According to r2SCAN meta-GGA, NaAgGaBO4 (I-4) (remark: doubtful) has a directionally averaged hole effective mass (harmonic mean) of 1.720 m_0.
At the BEEF-vdW level, S replacing O (S(O)) in NiO (R-3m) (1 of 14 replaced) shows a net spin magnetisation per cell of 0.000 Bohr magnetons and a largest on-site spin moment of 1.342 Bohr magnetons.
According to HSE06 hybrid DFT, the (100) surface of Mn2ZrGe2 (I4/mmm) (7.5 Å film) has a work function φ of 4.4 eV.
At the r2SCAN meta-GGA level, Pd replacing Ru (Pd(Ru)) in RuYSi (P4/nmm) (1 of 8 replaced) shows an average DOS within approximately ±0.4 eV of the Fermi level of 0.554 states/eV per atom.
According to r2SCAN meta-GGA, Pt substituting for Fe (site 4 of 4) in Fe7Co5Ni2 (P4/mmm) (7.14% Pt) has an average DOS within approximately ±0.4 eV of the Fermi level of 0.571 states/eV per atom, a spin polarization around the Fermi energy of -53.54 %, a net spin magnetisation per cell of 60.92 Bohr magnetons and a largest on-site spin moment of 3.359 Bohr magnetons.
According to DFT-LDA, the neutral Rb vacancy (V(Rb)) (site 2 of 2) in TlKRb2Br4 (P2/m) (supercell size: 32 atoms) (remark: doubtful) has a net spin magnetisation per cell of 0.002 Bohr magnetons and a largest on-site spin moment of 0.000 Bohr magnetons.
At the HSE06 hybrid DFT level, Co replacing Cu (Co(Cu)) in CuPd5Mn2 (I4/mmm) (1 of 4 replaced) shows a substitution energy E_sub of -0.5 eV.
According to r2SCAN+SOC, the (11-20) surface of W2Al (P-3m1) (11.1 Å film) has a surface energy of 2.7 J/m2.